First-principles data

With scalar-relativistic Hartree-Fock, we obtain for the Pd + Cd system (two neutral atoms in free space) (zero of energy at infinitely separated atoms, lowest electronic state obtained) (remark: not checked against measurements) an interatomic potential at 2.4 Å of 0.129 eV.
Calculations on the Xe + Cs system (two neutral atoms in free space) (zero of energy at infinitely separated atoms, lowest electronic state obtained) with scalar-relativistic CCSD(T) (remark: not checked against measurements) yield an interatomic potential at 1.5 Å of 73.26 eV, an interatomic potential at 1.6 Å of 55.45 eV, an interatomic potential at 1.8 Å of 31.41 eV, an interatomic potential at 2 Å of 17.76 eV, an interatomic potential at 2.2 Å of 10.09 eV and an interatomic potential at 2.4 Å of 5.705 eV.
With scalar-relativistic ωB97M-V, we obtain for the Y + Cd system (two neutral atoms in free space) (zero of energy at infinitely separated atoms, lowest electronic state obtained) (remark: not checked against measurements) an interatomic potential at 0.7 Å of 939.0 eV, an interatomic potential at 0.8 Å of 563.1 eV, an interatomic potential at 0.9 Å of 342.0 eV, an interatomic potential at 1 Å of 214.9 eV, an interatomic potential at 1.1 Å of 139.5 eV and an interatomic potential at 1.2 Å of 92.88 eV.
Calculations on the C + Hg system (two neutral atoms in free space) (zero of energy at infinitely separated atoms, lowest electronic state obtained) with scalar-relativistic LDA (remark: not checked against measurements) yield an interatomic potential at 1.1 Å of 32.00 eV, an interatomic potential at 1.2 Å of 19.15 eV, an interatomic potential at 1.3 Å of 11.02 eV, an interatomic potential at 1.4 Å of 5.887 eV, an interatomic potential at 1.5 Å of 2.676 eV and an interatomic potential at 1.6 Å of 0.709 eV.
Calculations on an isolated pair of neutral Al and Ir atoms (lowest electronic state found, relative to the separate atoms) with scalar-relativistic r²SCAN (remark: not checked against measurements) yield an interatomic potential at 0.25 Å of 9389.9 eV, an interatomic potential at 0.3 Å of 5994.5 eV, an interatomic potential at 0.35 Å of 4024.1 eV, an interatomic potential at 0.4 Å of 2805.9 eV, an interatomic potential at 0.45 Å of 1998.7 eV and an interatomic potential at 0.5 Å of 1445.2 eV.
Calculations on the Mo + Cd system (two neutral atoms in free space) (zero of energy at infinitely separated atoms, lowest electronic state obtained) with scalar-relativistic MP2 (remark: not checked against measurements) yield an interatomic potential at 0.9 Å of 347.8 eV, an interatomic potential at 1 Å of 218.0 eV, an interatomic potential at 1.1 Å of 141.2 eV, an interatomic potential at 1.2 Å of 93.61 eV, an interatomic potential at 1.3 Å of 63.18 eV and an interatomic potential at 1.4 Å of 43.30 eV.
Calculations on an isolated pair of neutral He and Au atoms (lowest electronic state found, relative to the separate atoms) with scalar-relativistic PBE0 (remark: not checked against measurements) yield an interatomic potential at 0.1 Å of 9629.0 eV, an interatomic potential at 0.125 Å of 6559.6 eV, an interatomic potential at 0.15 Å of 4666.3 eV, an interatomic potential at 0.2 Å of 2583.5 eV, an interatomic potential at 0.25 Å of 1582.3 eV and an interatomic potential at 0.3 Å of 1042.9 eV.
With scalar-relativistic MP2, we obtain for an isolated pair of neutral As and In atoms (lowest electronic state found, relative to the separate atoms) (remark: not checked against measurements) an interatomic potential at 2.2 Å of -0.809 eV and an interatomic potential at 2.4 Å of -1.308 eV.
With scalar-relativistic PBE0, we obtain for the Cr + Nb system (two neutral atoms in free space) (zero of energy at infinitely separated atoms, lowest electronic state obtained) (remark: not checked against measurements) an interatomic potential at 0.6 Å of 919.5 eV, an interatomic potential at 0.7 Å of 525.2 eV, an interatomic potential at 0.8 Å of 292.7 eV, an interatomic potential at 0.9 Å of 166.0 eV, an interatomic potential at 1 Å of 95.62 eV and an interatomic potential at 1.1 Å of 55.02 eV.
With scalar-relativistic ωB97M-V, we obtain for the Ne + Cd system (two neutral atoms in free space) (zero of energy at infinitely separated atoms, lowest electronic state obtained) (remark: not checked against measurements) an interatomic potential at 3 Å of 0.048 eV.
With scalar-relativistic r²SCAN, we obtain for the Na + Ir system (two neutral atoms in free space) (zero of energy at infinitely separated atoms, lowest electronic state obtained) (remark: not checked against measurements) an interatomic potential at 0.6 Å of 682.9 eV, an interatomic potential at 0.7 Å of 398.2 eV and an interatomic potential at 0.8 Å of 244.1 eV.
With scalar-relativistic Hartree-Fock, we obtain for the He + N system (two neutral atoms in free space) (zero of energy at infinitely separated atoms, lowest electronic state obtained) (remark: not checked against measurements) an interatomic potential at 0.05 Å of 3044.0 eV, an interatomic potential at 0.07 Å of 1972.1 eV, an interatomic potential at 0.1 Å of 1211.3 eV, an interatomic potential at 0.125 Å of 877.0 eV, an interatomic potential at 0.15 Å of 663.7 eV and an interatomic potential at 0.2 Å of 409.5 eV.
With scalar-relativistic ωB97M-V, we obtain for the Kr + Lu system (two neutral atoms in free space) (zero of energy at infinitely separated atoms, lowest electronic state obtained) (remark: not checked against measurements) an interatomic potential at 2.4 Å of 1.507 eV, an interatomic potential at 2.6 Å of 0.812 eV, an interatomic potential at 2.8 Å of 0.452 eV, an interatomic potential at 3 Å of 0.255 eV, an interatomic potential at 3.25 Å of 0.120 eV and an interatomic potential at 3.5 Å of 0.046 eV.
With scalar-relativistic MP2, we obtain for the Sc + As system (two neutral atoms in free space) (zero of energy at infinitely separated atoms, lowest electronic state obtained) (remark: not checked against measurements) an interatomic potential at 1.2 Å of 46.48 eV, an interatomic potential at 1.4 Å of 19.63 eV, an interatomic potential at 1.5 Å of 12.38 eV, an interatomic potential at 1.6 Å of 7.476 eV, an interatomic potential at 1.8 Å of 1.085 eV and an interatomic potential at 2 Å of -1.630 eV.
Calculations on the As + Rb system (two neutral atoms in free space) (zero of energy at infinitely separated atoms, lowest electronic state obtained) with scalar-relativistic MP2 (remark: not checked against measurements) yield an interatomic potential at 2.6 Å of -0.158 eV and an interatomic potential at 2.8 Å of -0.544 eV.
With scalar-relativistic r²SCAN, we obtain for the Zr + Au system (two neutral atoms in free space) (zero of energy at infinitely separated atoms, lowest electronic state obtained) (remark: not checked against measurements) an interatomic potential at 0.8 Å of 683.2 eV, an interatomic potential at 0.9 Å of 411.7 eV and an interatomic potential at 1 Å of 252.5 eV.
With scalar-relativistic CCSD(T), we obtain for the Co + Cd system (two neutral atoms in free space) (zero of energy at infinitely separated atoms, lowest electronic state obtained) (remark: not checked against measurements) an interatomic potential at 0.8 Å of 357.7 eV, an interatomic potential at 0.9 Å of 226.4 eV, an interatomic potential at 1 Å of 146.8 eV, an interatomic potential at 1.1 Å of 95.90 eV, an interatomic potential at 1.2 Å of 62.79 eV and an interatomic potential at 1.5 Å of 18.04 eV.
With scalar-relativistic LDA, we obtain for the Sb + Pb system (two neutral atoms in free space) (zero of energy at infinitely separated atoms, lowest electronic state obtained) (remark: not checked against measurements) an interatomic potential at 0.9 Å of 569.0 eV, an interatomic potential at 1 Å of 360.0 eV and an interatomic potential at 1.1 Å of 228.8 eV.
With scalar-relativistic r²SCAN, we obtain for the Y + Os system (two neutral atoms in free space) (zero of energy at infinitely separated atoms, lowest electronic state obtained) (remark: not checked against measurements) an interatomic potential at 0.8 Å of 616.9 eV, an interatomic potential at 0.9 Å of 370.4 eV and an interatomic potential at 1 Å of 223.4 eV.
With scalar-relativistic ωB97M-V, we obtain for the Mo + Pd system (two neutral atoms in free space) (zero of energy at infinitely separated atoms, lowest electronic state obtained) (remark: not checked against measurements) an interatomic potential at 0.7 Å of 938.4 eV, an interatomic potential at 0.8 Å of 547.0 eV, an interatomic potential at 0.9 Å of 321.8 eV, an interatomic potential at 1 Å of 194.0 eV, an interatomic potential at 1.1 Å of 119.4 eV and an interatomic potential at 1.2 Å of 73.91 eV.
With scalar-relativistic LDA, we obtain for the Ni + Tl system (two neutral atoms in free space) (zero of energy at infinitely separated atoms, lowest electronic state obtained) (remark: not checked against measurements) an interatomic potential at 0.8 Å of 474.5 eV and an interatomic potential at 0.9 Å of 290.4 eV.
Calculations on the La + W system (two neutral atoms in free space) (zero of energy at infinitely separated atoms, lowest electronic state obtained) with scalar-relativistic r²SCAN (remark: not checked against measurements) yield an interatomic potential at 0.9 Å of 491.8 eV and an interatomic potential at 1 Å of 306.4 eV.
Calculations on the Re + Hg system (two neutral atoms in free space) (zero of energy at infinitely separated atoms, lowest electronic state obtained) with scalar-relativistic CCSD(T) (remark: not checked against measurements; lacks spin-orbit coupling, which matters here) yield an interatomic potential at 1.2 Å of 138.0 eV, an interatomic potential at 1.3 Å of 91.13 eV, an interatomic potential at 1.4 Å of 61.29 eV, an interatomic potential at 1.5 Å of 41.88 eV, an interatomic potential at 2 Å of 6.237 eV and an interatomic potential at 2.2 Å of 2.766 eV.
Calculations on the He + In system (two neutral atoms in free space) (zero of energy at infinitely separated atoms, lowest electronic state obtained) with scalar-relativistic PBE0 (remark: not checked against measurements) yield an interatomic potential at 0.07 Å of 11400.5 eV, an interatomic potential at 0.1 Å of 6610.8 eV, an interatomic potential at 0.125 Å of 4561.4 eV, an interatomic potential at 0.15 Å of 3317.8 eV, an interatomic potential at 0.2 Å of 1969.7 eV and an interatomic potential at 0.25 Å of 1279.6 eV.
With scalar-relativistic Hartree-Fock, we obtain for the Br + Tl system (two neutral atoms in free space) (zero of energy at infinitely separated atoms, lowest electronic state obtained) (remark: not checked against measurements; lacks spin-orbit coupling, which matters here) an interatomic potential at 1.1 Å of 158.7 eV, an interatomic potential at 1.2 Å of 103.2 eV, an interatomic potential at 1.3 Å of 68.08 eV, an interatomic potential at 1.4 Å of 45.13 eV, an interatomic potential at 1.5 Å of 29.76 eV and an interatomic potential at 1.6 Å of 19.30 eV.
Calculations on an isolated pair of neutral Na and Kr atoms (lowest electronic state found, relative to the separate atoms) with scalar-relativistic r²SCAN (remark: not checked against measurements) yield an interatomic potential at 0.5 Å of 831.5 eV, an interatomic potential at 0.6 Å of 489.4 eV, an interatomic potential at 0.7 Å of 289.2 eV, an interatomic potential at 0.8 Å of 176.0 eV, an interatomic potential at 0.9 Å of 112.8 eV and an interatomic potential at 1 Å of 76.20 eV.
Calculations on the Co + Zn system (two neutral atoms in free space) (zero of energy at infinitely separated atoms, lowest electronic state obtained) with scalar-relativistic r²SCAN (remark: not checked against measurements; r2SCAN's free Co atom has a configuration that isn't the lowest in CCSD(T)) yield an interatomic potential at 0.9 Å of 144.1 eV, an interatomic potential at 1 Å of 87.86 eV, an interatomic potential at 1.1 Å of 54.37 eV, an interatomic potential at 1.2 Å of 34.22 eV, an interatomic potential at 1.3 Å of 21.68 eV and an interatomic potential at 1.4 Å of 13.64 eV.
With scalar-relativistic ωB97M-V, we obtain for the Li + I system (two neutral atoms in free space) (zero of energy at infinitely separated atoms, lowest electronic state obtained) (remark: not checked against measurements) an interatomic potential at 1.4 Å of 7.557 eV, an interatomic potential at 1.5 Å of 4.113 eV, an interatomic potential at 1.6 Å of 1.583 eV, an interatomic potential at 1.8 Å of -1.540 eV and an interatomic potential at 2 Å of -3.037 eV.
Calculations on the Se + Sb system (two neutral atoms in free space) (zero of energy at infinitely separated atoms, lowest electronic state obtained) with scalar-relativistic PBE0 (remark: not checked against measurements) yield an interatomic potential at 0.3 Å of 10311.6 eV, an interatomic potential at 0.35 Å of 6995.1 eV, an interatomic potential at 0.4 Å of 4936.7 eV, an interatomic potential at 0.45 Å of 3473.2 eV, an interatomic potential at 0.5 Å of 2509.6 eV and an interatomic potential at 0.6 Å of 1419.4 eV.
With scalar-relativistic PBE0, we obtain for the Si + S system (two neutral atoms in free space) (zero of energy at infinitely separated atoms, lowest electronic state obtained) (remark: not checked against measurements) an interatomic potential at 0.125 Å of 11283.4 eV, an interatomic potential at 0.15 Å of 8263.1 eV, an interatomic potential at 0.2 Å of 4796.4 eV, an interatomic potential at 0.25 Å of 3014.0 eV, an interatomic potential at 0.3 Å of 2030.4 eV and an interatomic potential at 0.35 Å of 1456.0 eV.
With scalar-relativistic PBE0, we obtain for the Si + Pt system (two neutral atoms in free space) (zero of energy at infinitely separated atoms, lowest electronic state obtained) (remark: not checked against measurements) an interatomic potential at 0.6 Å of 863.3 eV, an interatomic potential at 0.7 Å of 510.3 eV and an interatomic potential at 0.8 Å of 313.0 eV.
With scalar-relativistic LDA, we obtain for an isolated pair of neutral Br and Y atoms (lowest electronic state found, relative to the separate atoms) (remark: not checked against measurements) an interatomic potential at 0.7 Å of 663.0 eV, an interatomic potential at 0.8 Å of 411.0 eV, an interatomic potential at 0.9 Å of 267.1 eV, an interatomic potential at 1 Å of 177.4 eV, an interatomic potential at 1.1 Å of 118.7 eV and an interatomic potential at 1.2 Å of 79.87 eV.